SnCoCd2 (P63/mmc, no. 194)
functional: SevenNet-l3i5 (machine-learned potential)
lowest zone-center optical phonon frequency (negative if imaginary): 40.81 cm^-1

Al4InNSb4 (R3m, no. 160)
functional: PET-OMat-S (machine-learned potential)
lowest zone-center optical phonon frequency (negative if imaginary): -173.7 cm^-1

ordered In0.25Ga0.5Al0.25Sb (Aem2, no. 39)
functional: DFT (LDA)
volume: 29 Å³ per atom

ZnMn8Nb3 (P3m1, no. 156)
functional: PBEsol+DMFT
largest long-lived d-shell local moment in the paramagnetic state: 0.677 Bohr magnetons
highest instantaneous on-site magnetic moment of the d electrons: 2.123 Bohr magnetons
quasiparticle mass enhancement 1/Z: 1.526

TaCo2 (Fd-3m)
functional: optB88-vdW
net magnetization: 0.1 μB per atom

GeSi5 (P-3m1), -1% uniaxial strain along [0001]
functional: DFT (LDA)
remark: doubtful: the gap is so narrow that the bands may be inverted
direction-averaged hole mass m_h (harmonic mean): 0.182 m_e

Ni3PtCo4 (C2/m, no. 12)
functional: EAM (force field)
Voigt–Reuss–Hill shear modulus: 62.61 GPa
Hill-averaged Young's modulus: 168.4 GPa
ν (Hill average): 0.345
isotropic aggregate V_P: 4.880 km s⁻¹
v_t (polycrystal): 2.376 km s⁻¹
elastic Debye temperature θ_D: 353.6 K

Cd3Be2S4Te (R3m, no. 160)
functional: DFT-r2SCAN
crystallographic density D_x: 4.479 g cm⁻³
average distance from each atom to its closest neighbor: 2.386 angstrom
lattice parameter a: 3.977 angstrom
lattice constant c: 49.63 angstrom
⟨d_NN⟩ (Be site, 4-fold coordination): 2.368 angstrom